DFT results

| compound | symmetry | theory | result |
|---|---|---|---|
| Sc4Se2SiTe | P2/m | DFT (r2SCAN) | real part of the dielectric function at 633 nm 4.2; imaginary part of the dielectric function at 633 nm 11 |
| BaHfN2 | I-42d | DFT (r2SCAN) | m_e* 1.30 m_e |
| C14H18Cl2N2 | C2 | r2SCAN + SOC | valence-band spin splitting 2 meV; conduction-electron spin splitting 0.00 meV |
| Ga2SSeTe | Cc | r2SCAN+rVV10 | Pugh ratio (K/G) 1.55; longitudinal speed of sound 3.57 km/s; shear wave velocity 2.10 km/s; average sound speed v_avg 2.33 km/s; Debye temperature (Θ_D) 233 K; κ_ph,min 0.49 W/(m K) |
| ordered Sr0.5Ca0.5YIn2 | R-3m | DFT (r2SCAN) | bare intraband plasma frequency ħω_p 4.69 eV; lowest volume plasmon energy E_p 11.74 eV; −Re(ε)/Im(ε) at a wavelength of 633 nm 0.01; percentage of solar radiation absorbed by an opaque slab 40 %; VLT (10 nm film) 18 %; hyperbolic bandwidth 0.00 eV |
| InO4RhZn | Imma | DFT (r2SCAN) | electron occupation of the 3d subshell per zinc atom 9.9; centroid of the occupied Zn 3d PDOS (E_VBM = 0) -5.78 eV; electron occupation of the 5s subshell per indium atom 0.5; centroid of the occupied In 5s PDOS (E_VBM = 0) -6.06 eV; electron occupation of the 5p subshell per indium atom 0.7; centroid of the occupied In 5p PDOS (E_VBM = 0) -5.09 eV |
| C3Ga3Mo2Y4 | C2/c | DFT (r2SCAN) | heat of formation -0.55 eV/atom |
| Al2AuLaPd | P4/nmm | DFT (r2SCAN) | real part of the dielectric function at 633 nm -6.1; imaginary part of the dielectric function at 633 nm 13 |